## CoPt (001) (P4/mmm) on Cu<sub>2</sub>CdSnTe<sub>4</sub> (001) (I-42m)
r2SCAN+rVV10 results
minimum atom–atom distance between film and substrate: 2.48 angstrom
interface dipole: -0.27 eV

## Cs (110) (Im-3m) on SrCN<sub>2</sub> (01-12) (R-3m)
r2SCAN+rVV10 results
minimum atom–atom distance between film and substrate: 3.14 angstrom
interface dipole: 0.76 eV

## V<sub>2</sub>AlC (0001) (P6<sub>3</sub>/mmc) on GeSe (100) (Pnma)
r2SCAN+rVV10 results
minimum atom–atom distance between film and substrate: 2.42 angstrom
interface dipole: 1.27 eV

## NiSi<sub>2</sub> (111) (Fm-3m) on Xe (111) (Fm-3m)
r2SCAN+rVV10 results
minimum atom–atom distance between film and substrate: 3.82 angstrom
interface dipole: 0.22 eV

## P4/mmm BaNb4O6(001) on P-4m2 AlInP2(100) [zincblende (110)]
r2SCAN+rVV10 results
minimum atom–atom distance between film and substrate: 2.72 angstrom
interface dipole: -1.67 eV

## TaTe<sub>2</sub> (20-1) (C2/m) on RbErS<sub>2</sub> (10-14) (R-3m)
r2SCAN+rVV10 results
minimum atom–atom distance between film and substrate: 3.45 angstrom
interface dipole: 0.60 eV

## CuAu<sub>3</sub> (100) (Pm-3m) on BN (100) (F-43m)
r2SCAN+rVV10 results
minimum atom–atom distance between film and substrate: 1.94 angstrom
interface dipole: 0.65 eV

## YSi<sub>2</sub> (001) (I4<sub>1</sub>/amd) on ScNiBi (100) (F-43m)
r2SCAN+rVV10 results
minimum atom–atom distance between film and substrate: 2.22 angstrom
interface dipole: 0.79 eV

## V<sub>2</sub>GaC (0001) (P6<sub>3</sub>/mmc) on Te (10-10) (P3<sub>1</sub>21)
r2SCAN+rVV10 results
minimum atom–atom distance between film and substrate: 2.53 angstrom
interface dipole: 0.32 eV

## Co (10-11) (P6<sub>3</sub>/mmc) on MgB<sub>7</sub> (011) (Imma)
r2SCAN+rVV10 results
minimum atom–atom distance between film and substrate: 1.99 angstrom
interface dipole: -0.14 eV

## Hf<sub>3</sub>Te<sub>2</sub> (001) (I4/mmm) on Ca<sub>4</sub>P<sub>2</sub>O (001) (I4/mmm)
r2SCAN+rVV10 results
minimum atom–atom distance between film and substrate: 3.20 angstrom
interface dipole: 0.54 eV

## Pm-3m FeCo(110) on Pnma YScO3(001)
r2SCAN+rVV10 results
minimum atom–atom distance between film and substrate: 1.89 angstrom
interface dipole: 1.48 eV

## Hf (0001) (P6<sub>3</sub>/mmc) on Li<sub>3</sub>Sb (111) (Fm-3m)
r2SCAN+rVV10 results
minimum atom–atom distance between film and substrate: 2.93 angstrom
interface dipole: 2.77 eV

## Pm-3m NbRh3(110) on Pnma YScO3(100)
r2SCAN+rVV10 results
minimum atom–atom distance between film and substrate: 1.96 angstrom
interface dipole: 0.85 eV

## Pm-3m CoGa(110) on I-42m Cu2ZnSiTe4(001)
r2SCAN+rVV10 results
minimum atom–atom distance between film and substrate: 2.34 angstrom
interface dipole: 1.05 eV

## MoO<sub>2</sub> (100) (P4<sub>2</sub>/mnm) on CaSnO<sub>3</sub> (0001) (R-3)
r2SCAN+rVV10 results
minimum atom–atom distance between film and substrate: 2.45 angstrom
interface dipole: 1.78 eV